4H-CSi, defect pair of a chlorine substitutional on carbon and a vanadium substitutional on silicon, 4H polytype, charge -1, spin 3/2, on the hexagonal site of C and the hexagonal site of Si, about Cs symmetry, nucleus: Si with 4 C at 1.84 to 1.91 Å, 2.78 Å from the atom with the most spin by PBEsol on HSE06 geometries => net spin on the atom (in its Voronoi cell) 0.070 electrons
zinc blende AsGa in F-43m, Tiᵢ, charge +2, spin 1, about C3v symmetry, nucleus: Ga with 4 As at 2.44 to 2.49 Å, 4.7 Å from the atom with the most spin, mean of 6 alike by DD-PBE0 on HSE06 geometries => net spin on the atom (in its Voronoi cell) 0.005 electrons
diamond (C), Ru_C, charge -1, spin 1/2, about C3v symmetry, nucleus: C with 4 C at 1.52 to 1.55 Å, 4.03 Å from the atom with the most spin, mean of 3 alike by r2SCAN on HSE06 geometries => net spin on the atom (in its Voronoi cell) 0.011 electrons
hafnon (HfO₄Si), Si_Hf-Ti_Hf, charge -1, spin 1/2, about Cs symmetry, nucleus: Si with 5 O at 1.69 to 1.94 Å and 1 Si at 2.55 Å, part of the defect, 3.31 Å from the atom with the most spin by r2SCAN on HSE06 geometries => net spin on the atom (in its Voronoi cell) 0.002 electrons
beta-N₄Si₃, Si_N-Ti_Si, charge +2, spin 3/2, on the N site with 3 Si at a mean 1.74 Å, about Cs symmetry, nucleus: Ti with 5 N at 2.34 to 2.75 Å and 3 Si at 2.56 to 2.66 Å, part of the defect and with the most spin by HSE06 (remark: the ground state is unsure) => net spin on the atom (in its Voronoi cell) 2.160 electrons, net s spin on the atom (in its PAW sphere) 0.019 electrons, net p spin on the atom (in its PAW sphere) 0.019 electrons, net d spin on the atom (in its PAW sphere) 1.846 electrons
InGaZnO4 in P2/m, Li on Zn's site next to Sn on Ga's site, Ga and Zn ordered in rows, charge +1, spin 1/2, about C1 symmetry, nucleus: Sn with 5 O at 1.96 to 2.08 Å, part of the defect, 4.14 Å from the atom with the most spin by PBEsol on HSE06 geometries => net spin on the atom (in its Voronoi cell) 0.000 electrons
HfO₄Zr in Pc, F_O-Sc_Hf, polar orthorhombic phase, Hf and Zr in alternate (001) planes, charge -1, spin 1/2, on the O site with 2 Hf and 1 Zr at a mean 2.11 Å, about C1 symmetry, nucleus: Sc with 6 O at 2.11 to 2.34 Å and 1 F at 2.13 Å, part of the defect, 3.97 Å from the atom with the most spin by PBEsol on HSE06 geometries => net spin on the atom (in its Voronoi cell) 0.004 electrons
wurtzite AlN in P6₃mc, Ca_Al, charge +1, spin 1, about Cs symmetry, nucleus: Ca with 5 N at 2.16 to 2.85 Å, part of the defect, 2.23 Å from the atom with the most spin by HSE06 => net spin on the atom (in its Voronoi cell) 0.099 electrons, net s spin on the atom (in its PAW sphere) 0.015 electrons, net p spin on the atom (in its PAW sphere) 0.023 electrons, net d spin on the atom (in its PAW sphere) 0.068 electrons
monoclinic HfO₂, Ba_Hf, charge -1, spin 1/2, about C1 symmetry, nucleus: Hf with 7 O at 2.02 to 2.32 Å, 2.12 Å from the atom with the most spin by DD-PBE0 on HSE06 geometries (remark: this charge is never the stable one) => net spin on the atom (in its Voronoi cell) 0.002 electrons
rutile O₂Sn in P4₂/mnm, In_Sn-In_Sn, charge -1, spin 1/2, about Cs symmetry, nucleus: Sn with 6 O at 2.04 to 2.07 Å, 4.89 Å from the atom with the most spin, mean of 2 alike by PBEsol on HSE06 geometries => net spin on the atom (in its Voronoi cell) -0.001 electrons
zinc blende InP, N_P-O_P, charge 0, spin 1/2, about Cs symmetry, nucleus: P with 4 In at 2.55 to 2.63 Å, 2.63 Å from the atom with the most spin, mean of 2 alike by r2SCAN on HSE06 geometries => net spin on the atom (in its Voronoi cell) 0.072 electrons
diamond cubic Si, Au_Si-Ge_Si, charge +1, spin 1, about Cs symmetry, nucleus: Ge with 3 Si at 2.39 to 2.40 Å and 1 Au at 2.57 Å, part of the defect, 2.57 Å from the atom with the most spin by PBEsol on HSE06 geometries (remark: the ground state is unsure) => net spin on the atom (in its Voronoi cell) 0.040 electrons
sinoite (N₂OSi₂), Co_Si, charge -1, spin 2, about C1 symmetry, nucleus: Co with 1 O at 1.79 Å and 3 N at 1.88 Å, part of the defect and with the most spin by PBEsol on HSE06 geometries => net spin on the atom (in its Voronoi cell) 2.786 electrons
hexagonal La₂O₃, Al_La-Oᵢ, charge +1, spin 1/2, about C1 symmetry, nucleus: La with 7 O at 2.34 to 2.82 Å, 5.02 Å from the atom with the most spin by PBEsol on HSE06 geometries => net spin on the atom (in its Voronoi cell) 0.003 electrons
cubic O₃Y₂ in Ia-3, F_O-F_O, charge -1, spin 1/2, about C1 symmetry, nucleus: Y with 6 O at 2.24 to 2.37 Å, 3.74 Å from the atom with the most spin by HSE06 => net spin on the atom (in its Voronoi cell) 0.120 electrons, net s spin on the atom (in its PAW sphere) 0.004 electrons, net p spin on the atom (in its PAW sphere) 0.019 electrons, net d spin on the atom (in its PAW sphere) 0.057 electrons, net f spin on the atom (in its PAW sphere) 0.004 electrons
monoclinic O₂Zr, Os_Zr, charge -3, spin 1/2, about C1 symmetry, nucleus: Zr with 7 O at 2.10 to 2.25 Å, 2.9 Å from the atom with the most spin by r2SCAN on HSE06 geometries (remark: this charge is never the stable one) => net spin on the atom (in its Voronoi cell) -0.030 electrons